Simulation summary

crystal; symmetry; system; theory; remark; highest zone-center phonon [cm⁻¹]
TaNbP2O10; Amm2; -; r²SCAN; without LO-TO splitting; 1102
Nb2Ru; I4/mcm; -; LDA; without LO-TO splitting; 280
Ga3AlAsSb3; P3m1; -; HSE12s; without LO-TO splitting; 337
B4P2AsSb; Amm2; -; r²SCAN; without LO-TO splitting; 759
MoPtCu; P-6m2; -; GGA-PBEsol; without LO-TO splitting; 265
HgSnAsSb; I212121; -; GGA-PBEsol; without LO-TO splitting; 199
PtAgGa6; P-6m2; -; GGA-PBEsol; without LO-TO splitting; 188
ZrVGa; I4/mmm; on the lattice of ZrVSn; HSE; without LO-TO splitting; 222
YCo2Ge2; I4/mmm; -; MACE-MPA-0 (machine-learned potential); without LO-TO splitting; 273
Cu2CdGeS2Se2; C2; -; PET-OMAD-S (machine-learned potential); without LO-TO splitting; 347
PdAuIn; Imma; -; HSE; without LO-TO splitting; 210
Ta3Ag; Pm-3n; -; GGA-PBEsol; without LO-TO splitting; 222
BeHg4S4Te; R3m; -; PET-OMAD-S (machine-learned potential); without LO-TO splitting; 591
Cs2K2ZnAs2; R-3m; -; r²SCAN; without LO-TO splitting; 324
CdGa4P4Se; R3m; -; PET-OMat-S+D3(BJ) (machine-learned potential); without LO-TO splitting; 371
Ag2ZnSiS2Te2; C2; -; GGA-PBEsol; without LO-TO splitting; 476
VRh; Cmmm; -; r²SCAN; "doubtful: the cell may not be fully relaxed; without LO-TO splitting"; 327
ZrTiPbS2; Cmcm; -; HSE; without LO-TO splitting; 398
CsZn2BO3Cl2; R32; -1% biaxial strain in the (0001) plane; GGA-PBEsol; without LO-TO splitting; 1261
ordered AlP0.6Sb0.4; R3m; -; r²SCAN; without LO-TO splitting; 456
Ca4Ni; Pm-3m; -; r²SCAN; without LO-TO splitting; 200
TiNbCu4Al2; Pmm2; -; GGA-PBEsol; without LO-TO splitting; 373
RuNO2F6; Cmmm; at 6 GPa; SevenNet-0+D3(BJ) (machine-learned potential); without LO-TO splitting; 2531
CuGePS; R3m; -; HSE; without LO-TO splitting; 426